Simulation summary

interstitial O atom at the boundary between fcc Rh grains meeting on (1 4̄ 1)/(1̄1 4̄ 5), asymmetric Σ27, 35.4°, site ranked 2 of 146 from the most stable by a learned potential, 1.09 solute atoms per nm²; r2SCAN meta-GGA (remark: not checked against measurements); segregation energy E_seg, referenced to the lowest-energy site in bulk Rh (negative means segregation is favorable): -2.22 eV